DFT results

| Compound | Space group | System | Method | Remark | Result |
|---|---|---|---|---|---|
| cubic perovskite CsCaF3 | - | substitutional S on the F site | DD-RSH-CAM | further charges may be stable | (3+/2+) thermodynamic transition level above the valence band edge 4.69 eV; (3+/2+) thermodynamic transition level below the conduction band edge 8.21 eV; (2+/1+) thermodynamic transition level above the valence band edge 4.95 eV; (2+/1+) thermodynamic transition level below the conduction band edge 7.95 eV; (1+/0) thermodynamic transition level above the valence band edge 5.95 eV; (1+/0) thermodynamic transition level below the conduction band edge 6.95 eV |
| Te | #148 | O on a lattice site, at the chemical potential limit most favorable to the defect | r²SCAN+rVV10 with HSE06 band edges | further charges may be stable | defect formation energy at mid-gap 1.26 eV |
| BiNi9TeS8 | #123 | - | DFT-r2SCAN | - | ΔEf -0.40 eV/atom |
| YGaS3 | #40 | substitutional Pm on the Y site | r²SCAN+rVV10 with HSE06 band edges | 4f levels left out | (1+/0) thermodynamic transition level above the valence band edge 0.15 eV; (1+/0) thermodynamic transition level below the conduction band edge 2.70 eV |
| BiVO4 | Pbcn | (001) surface, ending in O over O and BiV, from the bulk band edges | DFT-r2SCAN | - | CBM depth below vacuum 4.91 eV |
| NaUO2(BO3) | #57 | (1 0 1)-oriented surface, terminated by 2 O (out of NaO3), with O (out of OB), B (out of OB), NaO (out of NaO3) and U beneath, from the bulk band edges | DFT-r2SCAN | - | ionisation energy 7.25 eV |
| (11-20)-oriented Fe3Al13 surface | #161 | terminated by half a layer of Al, with 2 Al beneath | DFT-r2SCAN | - | vertical relaxation of surface aluminum (negative towards the centre of the slab) -0.08 Å |
| (1 1 0)-oriented VO2 surface | #29 | O-terminated, with V beneath | r²SCAN+U | - | local magnetic moment of the topmost V atoms 0.76 Bohr magnetons |
| wurtzite BeSe | - | substitutional Li on the Be site | r²SCAN with HSE06 band edges | further charges may be stable | unpaired electron count at charge 0 1; unpaired electron count at charge -1 0.00 |
| (0 1 0)-oriented ordered Mg0.5Zn0.5O surface | #26 | ZnO-terminated, with MgO beneath, from the bulk band edges | DFT-HSE06 | - | ionisation energy 7.45 eV |
| (1 1 0)-oriented MgB7 surface | #74 | terminated by 2 B, with B beneath, from the bulk band edges | DFT-r2SCAN | - | ionisation energy 5.60 eV |
| C17H15N3O4S | P-1 | F on O's site, site 2i at 0.48 0.56 0.74 | r²SCAN+rVV10 with HSE06 band edges | - | unpaired electron count at charge +1 0.00; unpaired electron count at charge 0 1; unpaired electron count at charge -1 0.00 |